Calculated properties

## underdense amorphous InGaZnO₄ of density 5.53 g/cm³, Ga atom (bonded to 4 O; 3.88 Å from the defect) at an O vacancy holding one H (charge -1; as H on metal; the missing O was bonded to 2 In and 1 Zn; nearest metals In at 2.0 Å, In at 2.1 Å, Zn at 2.7 Å, Zn at 3.5 Å and In at 3.6 Å)
DFT-r2SCAN results
remark: such values missed their lab check; a learned potential made the glass; it may ionize in a larger cell; metals trap two of the electrons, and in HSE06 such forms are almost never as stable as charge +1
gallium-71 quadrupolar coupling C_Q: 19.2 MHz
electric-field-gradient (EFG) asymmetry η: 0.50

## gas-phase reaction Ir(acac)3 + HF → IrF(acac)2 + Hacac, acac: acetylacetonato
transition-state theory on ωB97M(2)//PBE0-D3(BJ) results
remark: not checked against measurements; the saddle lies below the separated products; the barrier from the reactants' complex may be much higher
log10(k_obs/s⁻¹) under pseudo-first-order conditions, 100 Pa co-reactant, 200 °C: -9.9
log10(k_obs/s⁻¹) under pseudo-first-order conditions, 100 Pa co-reactant, 300 °C: -7.6
log10(k_obs/s⁻¹) under pseudo-first-order conditions, 100 Pa co-reactant, 400 °C: -6.0

## gas-phase DEA reaction SiCl₂I + e⁻ → SiCl₂ + I⁻
ωB97M-V//ωB97X-D3(BJ) results
remark: not checked against measurements
thermodynamic threshold energy at 0 K: -1.75 eV

## CH₃C(N)NCCH₂_ads on copper (111)
RPBE//rev-vdW-DF2 results
remark: the same calculation in rev-vdW-DF2 missed its lab check
ΔEf (vs. CH₄(g), NH₃(g), H₂(g)): 8.25 eV

## Sn(NMe2)4 adsorbed on TiN(111), with a full layer of O in the places of the next N, and H on one O in three, coverage 1.08 per nm², reacted: split into SnC6H20N3 (with H2 from the surface, unbound) and C2H7N (with H from the surface, unbound), 1 Sn-N bond opened
rev-vdW-DF2 results
remark: not checked against measurements; an idealized termination; other products may be lower
energy of reactive adsorption from the gas phase, negative for exothermic adsorption: -4.64 eV

## amorphous-phase Al₂O₃, θ(F) = 7.2 nm⁻², top Al atom (originally bonded to 2 O and 2 F) carrying 2 Br (the surface has 2 F fewer), surface unit cell of 1.11 nm²
r2SCAN+rVV10 results
remark: a state may be metastable; one patch of a glass that a learned potential made; the surface is metastable, as it has a lower form
Bader charge of the Al atom: 2.49 e
total Bader charge on the ligands: -1.57 e
outward relaxation of the Al atom: 0.51 Å
shortest Al–surface bond length: 1.79 Å
residual coordination number of the Al atom to the surface: 2

## Co_2 on clean NiAl(110), most stable cluster geometry obtained, surface reaction not included
RPBE results
remark: the same calculation in r2SCAN+rVV10 missed its lab check
energy gain per atom on clustering of isolated adatoms (positive if clustering is favourable): 0.07 eV
E_detach (one atom to an isolated adatom): 0.14 eV
excess energy per atom relative to the bulk metal: 1.33 eV
cohesive energy per atom of the adsorbed cluster, including its bonding to the surface, vs. free atoms (positive = bound): 3.02 eV

## F on O's site in amorphous In2O3, at an O site originally bonded to In at 2.15 Å, In at 2.17 Å, In at 2.20 Å, In at 2.33 Å, Fermi level at the conduction band minimum, against ½F2 and ½O2
DFT-HSE06 results
remark: a learned potential made the glass; not checked against measurements; one site in one model
defect formation energy E^f[X^q] for q = +1: -1.15 eV

## reaction Mo((CH3)3CN)2(N(CH3)2)2(g) + 2/3 Si3H8(g) → MoSi2(s) + (CH3)3CNH2(g) + CH3C(CH2)CH3(g) + 2 CH3NCH2(g) + 19/6 H2(g) + 1/2 N2(g)
optB88-vdW//rev-vdW-DF2 results
remark: this method missed its lab check, putting depositions too far uphill
reaction energy from total electronic energies: 1.11 eV
Gibbs free energy change at 200 °C for gaseous reactants and products each at 1 bar: -3.08 eV
Gibbs free energy change at 300 °C for gaseous reactants and products each at 1 bar: -3.86 eV
Gibbs free energy change at 400 °C for gaseous reactants and products each at 1 bar: -4.64 eV

## wurtzite Al₀.₆₇Sc₀.₃₃N with 2.08% B on the cation sublattice, zero stress, one Al₃₁Sc₁₆BN₄₈ special quasirandom structure (SQS)
DFT-HSE06 results
remark: this method missed its lab check
calculated energy band gap (counting any defect levels): 4.14 eV

## amorphous SiO₂ surface carrying 4.1 × 10¹⁴ OH/cm², band of the O-H stretch of hydrogen-bonded OH bonded to Si (the highest in wavenumber of 3 such; one mode per cell) at the reacting site before the step O-H* + O-Hf(C5H5)(NMe2)2* → (O)2Hf(C5H5)(NMe2)* + HNMe2 (earlier: HfCp(NMe2)3 binds at O-H and loses NMe2 as HNMe2), 1.5 nm² supercell
rev-vdW-DF2 results
remark: not checked against measurements; one small patch, and a learned potential made the glass
infrared intensity I⊥ (per cell, field perpendicular to the surface plane): 40 km/mol

## H at the coincidence interface of Mo(110) with Ti(0001), most stable site, one solute atom per 1.05 nm², matched at 15:14 surface cells, rotated by 0.4°, Ti strained by 1.4% and -0.6%
DFT-r2SCAN results
remark: an idealized interface, with no sites tried inside the Ti; the partner has distorted
distance between the hydrogen solute and its closest titanium neighbor: 1.87 Å
m_Hirshfeld of the H solute: 0.00 μ_B
site volume of the H solute from Voronoi tessellation: 10.5 Å3